Computed values

| Formula | Symmetry | Method | Remark | Energy of mixing from Al4P2S3 and Al4As2S3 in the P-6m2 structure [meV/atom] |
|---|---|---|---|---|
| Al4AsPS3 | P-6m2 | PW91 | doubtful: it includes the strain energy of another functional's geometry | 13.89 |